First-principles data

compound & symmetry & functional & bulk modulus [GPa] \\
\hline
Ca2ZrF8 & I-42m & r²SCAN & 91 \\
barium indium antimonide (BaIn2Sb4) & Pnma & r²SCAN+rVV10 & 38 \\
KGa3 intermetallic & I-4m2 & r²SCAN & 39 \\
chromium phosphide (Cr3P) & I-4 & GGA-PBEsol & 260 \\